Calculated properties

- amorphous SiO$_{2}$ surface with 4.1 OH groups per nm², band of the O-H stretch of hydrogen-bonded OH bonded to Si (one mode per cell) at the reacting site before the step O-H* + O-Ru(EtCp)* → (O)2Ru* + EtCpH (earlier: Ru(EtCp)(dmpd) binds at O-H and loses dmpd as Hdmpd; dmpd = 2,4-dimethylpentadienyl), 1.5 nm² cell: rev-vdW-DF2 (remark: not checked against measurements; one small patch, and a learned potential made the glass) infrared intensity I$_{⊥}$ (per cell, field perpendicular to the surface plane) 18 km/mol
- H-terminated Si(111) (apart from the reaction site), band of the Si-H stretch of SiH3 bonded to Si (one mode per cell) at the reacting site after the step Si2H6(g) → Si2H5* + H* (at two neighbouring top atoms (bare Si and bare Si)), 1.2 nm² cell: PBEsol (remark: not checked against measurements; the product may have lower forms) infrared intensity I$_{⊥}$ (per cell, field perpendicular to the surface plane) 20 km/mol
- β-Si3N4(0001) with 6.0 NH2 and 6.0 NH per nm², band of the Ru-N stretch of NH bonded to Ru and Si (mixed with the skeletal bend at Si bonded to four N; one mode per cell) at the reacting site after the step N-H* + Ru(EtCp)(dmpd) → N-Ru(EtCp)* + Hdmpd (dmpd = 2,4-dimethylpentadienyl), 1.5 nm² cell: PBEsol (remark: not checked against measurements; the product may have lower forms; less sure, as it couples to atoms that were held) infrared intensity I$_{⊥}$ (per cell, field perpendicular to the surface plane) 31 km/mol